NiAs-type PtPb, (10-10)-oriented single crystal, current in the (10-10) plane at 90° to [-12-10], completely diffuse boundary scattering at the surfaces; r²SCAN + a Boltzmann size-effect model (remark: not checked against measurements; its bulk resistivity comes from a calculation that missed its lab check); electrical resistivity at T = 295 K for a square cross-section interconnect line with 5 nm width: 76.2 μΩ-cm; electrical resistivity at T = 295 K for a square cross-section interconnect line with 10 nm width: 51.1 μΩ-cm; electrical resistivity at T = 295 K for a square cross-section interconnect line with 20 nm width: 38.4 μΩ-cm
LuNi2Ge2 (space group I4/mmm), grain-boundary-free, perfectly rough surfaces (p = 0), orientationally averaged; r²SCAN with spin–orbit coupling + a Boltzmann size-effect model (remark: not checked against measurements; its bulk resistivity comes from a calculation that missed its lab check); electrical resistivity at T = 295 K for a square cross-section interconnect line with 5 nm width: 49.3 μΩ-cm; electrical resistivity at T = 295 K for a square cross-section interconnect line with 10 nm width: 37.4 μΩ-cm; electrical resistivity at T = 295 K for a square cross-section interconnect line with 20 nm width: 31.4 μΩ-cm; electrical resistivity at T = 295 K for a square cross-section interconnect line with 50 nm width: 27.9 μΩ-cm
NiAs-type rhodium monotelluride, grain-boundary-free, perfectly rough surfaces (p = 0), orientationally averaged; r²SCAN + a Boltzmann size-effect model (remark: not checked against measurements; its bulk resistivity comes from a calculation that missed its lab check); electrical resistivity at T = 295 K for a square cross-section interconnect line with 5 nm width: 46.9 μΩ-cm; electrical resistivity at T = 295 K for a square cross-section interconnect line with 10 nm width: 35.7 μΩ-cm; electrical resistivity at T = 295 K for a square cross-section interconnect line with 20 nm width: 30.2 μΩ-cm; electrical resistivity at T = 295 K for a square cross-section interconnect line with 50 nm width: 27.2 μΩ-cm
WC-type tantalum nitride, (0001)-oriented single crystal, current in the (0001) plane at 90° to [11-20], completely diffuse boundary scattering at the surfaces; r²SCAN + a Boltzmann size-effect model (remark: not checked against measurements; its bulk resistivity comes from a calculation that missed its lab check); electrical resistivity at T = 295 K for a square cross-section interconnect line with 5 nm width: 379 μΩ-cm; electrical resistivity at T = 295 K for a square cross-section interconnect line with 10 nm width: 212 μΩ-cm; electrical resistivity at T = 295 K for a square cross-section interconnect line with 20 nm width: 124 μΩ-cm
PtAg3 (space group Pm-3m), grain-boundary-free, perfectly rough surfaces (p = 0), orientationally averaged; r²SCAN + a Boltzmann size-effect model (remark: not checked against measurements; its bulk resistivity comes from a calculation that missed its lab check); electrical resistivity at T = 295 K for a square cross-section interconnect line with 5 nm width: 23.3 μΩ-cm; electrical resistivity at T = 295 K for a square cross-section interconnect line with 10 nm width: 13.1 μΩ-cm; electrical resistivity at T = 295 K for a square cross-section interconnect line with 20 nm width: 7.85 μΩ-cm; electrical resistivity at T = 295 K for a square cross-section interconnect line with 50 nm width: 4.63 μΩ-cm
rock-salt tin monophosphide, grain-boundary-free, perfectly rough surfaces (p = 0), orientationally averaged; RPBE + a Boltzmann size-effect model (remark: not checked against measurements; its bulk resistivity comes from a calculation that missed its lab check); electrical resistivity at T = 295 K for a square cross-section interconnect line with 5 nm width: 30.4 μΩ-cm; electrical resistivity at T = 295 K for a square cross-section interconnect line with 10 nm width: 20.2 μΩ-cm; electrical resistivity at T = 295 K for a square cross-section interconnect line with 20 nm width: 15.2 μΩ-cm; electrical resistivity at T = 295 K for a square cross-section interconnect line with 50 nm width: 12.4 μΩ-cm
copper disulfide (space group Pnnm), (100)-oriented single crystal, current in the (100) plane at 90° to [001], completely diffuse boundary scattering at the surfaces; r²SCAN + a Boltzmann size-effect model (remark: not checked against measurements; its bulk resistivity comes from a calculation that missed its lab check); electrical resistivity at T = 295 K for a square cross-section interconnect line with 5 nm width: 48.7 μΩ-cm; electrical resistivity at T = 295 K for a square cross-section interconnect line with 10 nm width: 37.4 μΩ-cm; electrical resistivity at T = 295 K for a square cross-section interconnect line with 20 nm width: 31.6 μΩ-cm
NiCuSb2 (space group P-3m1), grain-boundary-free, perfectly rough surfaces (p = 0), orientationally averaged; RPBE + a Boltzmann size-effect model (remark: not checked against measurements; its bulk resistivity comes from a calculation that missed its lab check); electrical resistivity at T = 295 K for a square cross-section interconnect line with 5 nm width: 36.9 μΩ-cm; electrical resistivity at T = 295 K for a square cross-section interconnect line with 10 nm width: 24.1 μΩ-cm; electrical resistivity at T = 295 K for a square cross-section interconnect line with 20 nm width: 17.7 μΩ-cm; electrical resistivity at T = 295 K for a square cross-section interconnect line with 50 nm width: 13.9 μΩ-cm
hexagonal tantalum disilicide, (0001)-oriented single crystal, current in the (0001) plane at 90° to [11-20], completely diffuse boundary scattering at the surfaces; r²SCAN + a Boltzmann size-effect model (remark: not checked against measurements; its bulk resistivity comes from a calculation that missed its lab check); electrical resistivity at T = 295 K for a square cross-section interconnect line with 5 nm width: 75.4 μΩ-cm; electrical resistivity at T = 295 K for a square cross-section interconnect line with 10 nm width: 55.6 μΩ-cm; electrical resistivity at T = 295 K for a square cross-section interconnect line with 20 nm width: 46.0 μΩ-cm
MAX-phase Ti2AlN, (0001)-oriented single crystal, current in the (0001) plane at 90° to [11-20], completely diffuse boundary scattering at the surfaces; r²SCAN + a Boltzmann size-effect model (remark: not checked against measurements; its bulk resistivity comes from a calculation that missed its lab check); electrical resistivity at T = 295 K for a square cross-section interconnect line with 5 nm width: 36.6 μΩ-cm; electrical resistivity at T = 295 K for a square cross-section interconnect line with 10 nm width: 26.1 μΩ-cm; electrical resistivity at T = 295 K for a square cross-section interconnect line with 20 nm width: 20.7 μΩ-cm
L12 ScPd3 (space group Pm-3m), (110) top surface, current in that plane and perpendicular to [001], single crystal with fully diffuse surfaces; r²SCAN + a Boltzmann size-effect model (remark: not checked against measurements; its bulk resistivity comes from a calculation that missed its lab check); electrical resistivity at T = 295 K for a square cross-section interconnect line with 5 nm width: 41.8 μΩ-cm; electrical resistivity at T = 295 K for a square cross-section interconnect line with 10 nm width: 27.1 μΩ-cm; electrical resistivity at T = 295 K for a square cross-section interconnect line with 20 nm width: 19.3 μΩ-cm
hcp Re (space group P63/mmc), (0001) top surface, current in that plane and perpendicular to [11-20], single crystal with fully diffuse surfaces; PBEsol + a Boltzmann size-effect model (remark: not checked against measurements; the lattice has imaginary phonons at 295 K in one or more functionals); electrical resistivity at T = 295 K for a square cross-section interconnect line with 5 nm width: 29.1 μΩ-cm; electrical resistivity at T = 295 K for a square cross-section interconnect line with 10 nm width: 21.4 μΩ-cm; electrical resistivity at T = 295 K for a square cross-section interconnect line with 20 nm width: 17.6 μΩ-cm
fcc iridium, (111) single crystal, transport along [10-1], fully diffuse surface scattering (p = 0); r²SCAN + a Boltzmann size-effect model (remark: not checked against measurements); electrical resistivity at T = 295 K for a square cross-section interconnect line with 5 nm width: 10.3 μΩ-cm; electrical resistivity at T = 295 K for a square cross-section interconnect line with 10 nm width: 7.60 μΩ-cm; electrical resistivity at T = 295 K for a square cross-section interconnect line with 20 nm width: 6.13 μΩ-cm
D019 Al3Y (space group P63/mmc), (11-20) top surface, current in that plane and perpendicular to [0001], single crystal with fully diffuse surfaces; r²SCAN + a Boltzmann size-effect model (remark: not checked against measurements; its bulk resistivity comes from a calculation that missed its lab check); electrical resistivity at T = 295 K for a square cross-section interconnect line with 5 nm width: 83.1 μΩ-cm; electrical resistivity at T = 295 K for a square cross-section interconnect line with 10 nm width: 52.0 μΩ-cm; electrical resistivity at T = 295 K for a square cross-section interconnect line with 20 nm width: 36.6 μΩ-cm
Mg (space group Im-3m), averaged over orientations, single crystal with fully diffuse surfaces; r²SCAN + a Boltzmann size-effect model (remark: not checked against measurements; the phonons aren't converged; the lattice has imaginary phonons at 295 K in one or more functionals); electrical resistivity at T = 295 K for a square cross-section interconnect line with 5 nm width: 24.1 μΩ-cm; electrical resistivity at T = 295 K for a square cross-section interconnect line with 10 nm width: 15.1 μΩ-cm; electrical resistivity at T = 295 K for a square cross-section interconnect line with 20 nm width: 10.5 μΩ-cm; electrical resistivity at T = 295 K for a square cross-section interconnect line with 50 nm width: 7.74 μΩ-cm
half-Heusler MgPdSb, grain-boundary-free, perfectly rough surfaces (p = 0), orientationally averaged; PBEsol + a Boltzmann size-effect model (remark: not checked against measurements; its bulk resistivity comes from a calculation that missed its lab check); electrical resistivity at T = 295 K for a square cross-section interconnect line with 5 nm width: 31.9 μΩ-cm; electrical resistivity at T = 295 K for a square cross-section interconnect line with 10 nm width: 20.7 μΩ-cm; electrical resistivity at T = 295 K for a square cross-section interconnect line with 20 nm width: 15.1 μΩ-cm; electrical resistivity at T = 295 K for a square cross-section interconnect line with 50 nm width: 11.8 μΩ-cm